First-principles data

Ti3N4 (titanium(IV) nitride) in C2/m, monoclinic, (1 0 1) slab / r²SCAN / surface energy 1.16 J/m²
LuAu7Sc6O14 in P63/m, (10-10) surface / r²SCAN / surface energy 1.02 J/m²
Na2ZnSnO4 in Pc, monoclinic, (0 1 0) slab / r²SCAN / surface energy 0.61 J/m²
scheelite-type strontium tungstate, (1 1 2) slab / r²SCAN / surface energy 0.63 J/m²
ZrIrPt2 in P4/mmm, tetragonal, (1 1 1) slab / r²SCAN / surface energy 2.23 J/m²
KNa2Sb in Fm-3m, (111) surface / r2SCAN+rVV10 (remark: may be polar) / surface energy 0.55 J/m²
beta-copper aluminum oxide, (2 1 0) slab / r²SCAN / surface energy 1.19 J/m²
Sr3Sc2Te2O12 in R-3, rhombohedral, (2-1-13) slab / r²SCAN (remark: may be polar) / surface energy 1.50 J/m²
Ba4Tb8Rh14Ir9 in P2/m, monoclinic, (0 0 1) slab / r²SCAN / surface energy 0.45 J/m²
Ba4Sb2Te in Cc, (110) surface / r2SCAN+rVV10 / surface energy 0.70 J/m²
Co2FeSi in F-43m, cubic, (1 1 1) slab / r²SCAN / surface energy 2.33 J/m²
Ac3Cu4Ge4 in Immm, orthorhombic, (0 1 3) slab / r²SCAN / surface energy 1.13 J/m²
CsPb in I41/acd, tetragonal, (1 1 0) slab / r2SCAN+rVV10 (remark: perhaps lowered by a distortion) / surface energy 0.29 J/m²
Y3O3ClF2 in P-3m1, (0001) surface / r2SCAN+rVV10 / surface energy 0.16 J/m²
Ba2AlNbO6 (barium aluminum niobate) in P63/mmc, hexagonal, (11-20) slab / r²SCAN / surface energy 1.29 J/m²
Bi3SbO8 in P-1, (110) surface / r²SCAN / surface energy 0.72 J/m²
Ba2Mg2Sb2Te in R-3m, rhombohedral, (01-15) slab / r2SCAN+rVV10 / surface energy 0.45 J/m²
Sc3Ge6SbTe12 in P-1, triclinic, (1 1 3) slab / r2SCAN+rVV10 / surface energy 0.42 J/m²
Zn19S18 in P-4m2, (100) surface / r²SCAN / surface energy 0.52 J/m²
KHf4Nb2N9 in C2/m, monoclinic, (0 0 1) slab / r²SCAN / surface energy 0.29 J/m²
Al35NbN36 in P3m1, (10-10) surface / r²SCAN / surface energy 2.21 J/m²
Rb3GdSc2O6 in I-42d, tetragonal, (1 0 3) slab / r²SCAN / surface energy 0.82 J/m²
TiO(NO3)2 (titanyl nitrate) in Cmc21, orthorhombic, (0 1 0) slab / r2SCAN+U+rVV10 / surface energy 0.17 J/m²
ZrGaAlSi in I-4m2, tetragonal, (1 1 2) slab / r²SCAN / surface energy 1.00 J/m²
RuSi2 in C2/m, monoclinic, (1 1 1) slab / r²SCAN / surface energy 1.75 J/m²
Li4Ca4Si2S5 in P-3m1, (01-13) surface / r²SCAN / surface energy 0.58 J/m²
SrCd2As6O18 in R-3m, rhombohedral, (11-20) slab / r2SCAN+rVV10 / surface energy 1.19 J/m²
W3C2O2 in R-3m, rhombohedral, (11-20) slab / r²SCAN / surface energy 3.47 J/m²
IrCu2Zn in P4/mmm, tetragonal, (0 0 1) slab / r²SCAN / surface energy 1.98 J/m²
Ag2HfO3 in P63/mcm, hexagonal, (11-22) slab / r²SCAN / surface energy 0.81 J/m²
Ca2BiNbO6 in R3, rhombohedral, (01-12) slab / r²SCAN / surface energy 0.77 J/m²
ordered Sn0.5Si0.5S2 in I-4, tetragonal, (1 1 0) slab / r²SCAN / surface energy 0.47 J/m²